Simulation summary

Compound	Space group	Case	Functional	Remark	Result
Ti3W2ReSi12	P6422	-	Meep, on r2SCAN	-	TM transmittance of the wire-grid polarizer at 365 nm 58 %
ZrRuRhAl	F4̄3m	-	Meep, on r2SCAN	-	TM transmittance of the wire-grid polarizer at 365 nm 58 %
TiMo₃N₄	P6̄m2	-	Meep, on r2SCAN	-	TM transmittance of the wire-grid polarizer at 365 nm 58 %
TaNb₂VIr₄Ge₄	Pmm2	-	Meep, on r2SCAN with the gap of HSE06	-	TM transmittance of the wire-grid polarizer at 365 nm 58 %
InSn2Sb	R3m	gap: HSE06, wavelength: 365, period: 100, width: 30, height: 150	an index that was given by hand	with an index that was given by hand	TM transmittance of the wire-grid polarizer at 365 nm 58 %; n_film(365 nm) 4.01; Im(ñ) of the film at 365 nm 2.47